Task: estimate the hybrid DFT (HSE06) result for GaAl15Sb16O48 in R3.
Answer: calculated band gap with spin-orbit coupling 3.86 eV

Task: estimate the r2SCANh result for Cu16Zn8ZrSi7S32 in Cm.
Answer: calculated band gap with spin-orbit coupling 2.40 eV, density 4.06 g/cm³ and energy above competing phases 15 meV/atom

Task: estimate the r2SCANh result for Zn8Ge3Si4CP16 in I-4.
Answer: calculated band gap with spin-orbit coupling 1.64 eV, density 3.80 g/cm³ and energy above competing phases 84 meV/atom

Task: estimate the hybrid DFT (HSE06) result for Mg7GeSb8F40 in P1.
Answer: calculated band gap with spin-orbit coupling 5.35 eV

Q: What does hybrid DFT (HSE06) give for Ba12La7ScTi8Nb8O60 in P3m1?
A: The calculated band gap with spin-orbit coupling is 4.06 eV.

Q: What does r2SCANh give for Zn11SnMo12O48 in C2?
A: The calculated band gap with spin-orbit coupling is 1.04 eV, the density is 5.84 g/cm³ and the energy above competing phases is 18 meV/atom.

Q: What does r2SCANh give for Sr24HfSn3O32 in Pm-3m?
A: The calculated band gap with spin-orbit coupling is 3.96 eV, the density is 5.06 g/cm³ and the energy above competing phases is 29 meV/atom.

Q: What does HSE06+D3 give for Mg8In8OSe16S3 in P-3m1?
A: The calculated band gap with spin-orbit coupling is 1.46 eV, the density is 4.94 g/cm³ and the energy above competing phases is 116 meV/atom.